Simulation summary

| Formula | Case | Method | Remark | Result |
|---|---|---|---|---|
| β-Si3N4(0001) covered with NH2 (6.0 nm⁻²) and NH (6.0 nm⁻²) | band of the rock of CH3 bonded to N (the 2nd highest in wavenumber of 4 such; one mode per cell) at the reacting site after the step N-H* + SiMe3(NMe2) → N-SiMe2(NMe2)* + CH4, cell area 1.5 nm² | PBEsol | not checked against measurements; the product may have lower forms | IR intensity per cell with the field normal to the surface 0.9 km/mol |
| hexagonal germanium dioxide | Na_i defect | r2SCAN | a lower state may be missing | number of unpaired electrons (q = +1) 0.0; number of unpaired electrons (q = 0) 1 |
| C2H5/Ir(111) | surface cell area 1.03 nm² | rev-vdW-DF2 | - | surface work function at 1.0 adsorbates/nm² 5.36 eV; Δq_Bader per adsorbate (mean, negative for electron gain) at 1.0 nm⁻² -0.06 e; surface work function at 1.9 adsorbates/nm² 5.08 eV; Δq_Bader per adsorbate (mean, negative for electron gain) at 1.9 nm⁻² -0.08 e; surface work function at 2.9 adsorbates/nm² 4.87 eV; Δq_Bader per adsorbate (mean, negative for electron gain) at 2.9 nm⁻² -0.09 e |
| gaseous InI⁺ | doublet, cation of: indium monoiodide | ωB97X-D3(BJ) | the ion may have a lower form | energy of zero-point vibrations 0.012 eV; ω_harm 187 cm-1 |
| reaction SiH2FBr(g) → SiH2Br(g) + F(g) | - | CCSD(T)//ωB97X-D3(BJ) | not checked against measurements | bond dissociation energy D_0 6.55 eV |
| SiMe3(OH) adsorbed on bare TiN(100) | adsorbed as the whole molecule, 0.86 per square nanometre | vdW-DF2 | - | shortest adsorbate–surface O–Ti distance 2.31 Å |
| (Ca, Ta)-codoped w-AlN with Ca on 25% and Ta on 12.5% of cation sites | single-domain, fully relaxed Al30Ca12Ta6N48 supercell, one special quasi-random structure | HSE06 | the same calculation in r2SCAN+rVV10 missed its lab check | piezoelectric tensor component d33 27.0 pm/V; piezoelectric tensor component d31 -8.6 pm/V; piezoelectric tensor component d15 -4.3 pm/V; effective d33,f of a film clamped by its substrate, along c 14.10 pm/V |
| interstitial H in non-crystalline In-Ga oxide of metal ratio In:Ga = 1:5 | 180-atom supercell, sample 7, EF at the CBM, referenced to ½H2 | DD-PBE0 | a learned potential made the glass; not checked against measurements | formation energy at the most stable site in charge state +1 -0.11 eV; ΔEf(q = -1) at the lowest-energy site, with q = -1 limited to the hydride -0.07 eV |